Task: estimate the mTASK result for TeCl3 in Cm (at 6 GPa).
Answer: calculated minimum direct band gap 3.710 eV

Measurements on unstrained ZnO (wurtzite, P63mc) find a band gap of 3.2 eV.
Q: What does r2SCAN meta-GGA give for ZnO in I4cm, No. 108 (-1.5% biaxial strain in the (110) plane)?
A: The calculated minimum direct band gap is 1.397 eV.